First-principles data

r²SCAN gives Ca2PdAu3Ga4 in P-4m2 a formation energy of -0.65 eV per atom.
r²SCAN gives Li₂NiSi₃ in #194 a permittivity at 633 nm (ε1) of 2.6 and a permittivity at 633 nm (ε2) of 34.